Simulation summary

Crystal; Case; Functional; Remark; Local moment of the impurity atom [μB]; Change in total magnetic moment due to the defect [μB]
fcc cobalt metal; substitutional Mn (Mn_Co); RPBE; -; 3.0; 1.2
Al (aluminium); substitutional Mn (Mn_Al); RPBE; -; 2.6; 2.5
alpha-elemental iron; substitutional Mn (Mn_Fe); DFT-PBEsol; -; 1.0; -1.2
Ag (metallic silver); vacancy-Ru pair (V_Ag–Ru_Ag), in the lowest form on its migration path; DFT-PBEsol; -; 0.0; 0.0
Au (gold); single vacancy adjacent to substitutional vanadium, in the lowest form on its migration path; DFT-r2SCAN; a doubtful electronic state; 2.5; 3.2
alpha-titanium; vacancy-Si pair (V_Ti–Si_Ti), in the lowest form on its migration path; DFT-PBEsol; -; 0.0; 0.0